Computed values

## wet-etch step in which HCl in water breaks the Si-Ge bond of the SiGe cluster model SiH2(GeH3)-GeH3, 3 more waters included explicitly, 1 mol dm⁻³ etchant with its components already associated, proceeds directly with no adduct
PBE0-D3(BJ)/SMD//B3LYP-D4 results
remark: this method missed its lab check; in ωB97M-V/SMD it lies below a neighboring minimum, so is no barrier from that side
ΔG of TS2 vs. separated reactants (H transfer, 25 °C): 112.5 kJ mol⁻¹